First-principles data

With r2SCAN, we obtain for the Σ5 (310)[001] symmetric tilt CSL boundary in L1₂ Al3Sc with Al substituted by Si (substituting for Al 1.9 Å from the boundary plane, one solute atom per 1.06 nm²) (remark: not checked against measurements) a solute segregation energy, referenced to a substitutional site in bulk Al3Sc (negative values favour segregation) of -0.55 eV.